DFT-r2SCAN predicts that hexagonal Rb2PbSi3O9 (space group #176) has a shortest Si–O distance of 1.60 angstrom, a shortest Pb–O distance of 2.14 angstrom and a shortest Rb–O distance of 2.90 angstrom.

DFT-r2SCAN predicts that tetragonal ordered BaAl2Ge1.5Si0.5 (space group #115) has a shortest Al–Ge distance of 2.63 angstrom, a shortest Al–Si distance of 2.63 angstrom and a shortest Ba–Ge distance of 3.40 angstrom.

r2SCAN+rVV10 predicts that C18H18O2 (space group P-1) has a shortest H–O distance of 1.02 angstrom, a shortest C–H distance of 1.08 angstrom, a shortest C–O distance of 1.23 angstrom and a minimum C–C interatomic distance of 1.33 angstrom.

DFT-r2SCAN gives orthorhombic Sc3Ru (space group #71) a shortest Sc–Ru distance of 2.62 angstrom.

DFT-r2SCAN predicts that orthorhombic Fe2CoAl2B2 (space group #65) has a minimum B–B interatomic distance of 1.76 angstrom, a shortest Fe–B distance of 2.12 angstrom, a shortest Al–B distance of 2.31 angstrom and a shortest Co–Al distance of 2.46 angstrom.

DFT-r2SCAN gives rhombohedral NiPd2Sn4 (space group #166) a shortest Ni–Pd distance of 2.60 angstrom, a shortest Pd–Sn distance of 2.67 angstrom and a shortest Ni–Sn distance of 2.68 angstrom.

DFT-r2SCAN predicts that Ta4NbRu5 (space group P4/mmm) has a shortest Ta–Ru distance of 2.64 angstrom and a shortest Nb–Ru distance of 2.87 angstrom.

r2SCAN+rVV10 gives monoclinic Ca2SbBr (space group #15) a shortest Ca–Sb distance of 3.06 angstrom and a shortest Ca–Br distance of 3.15 angstrom.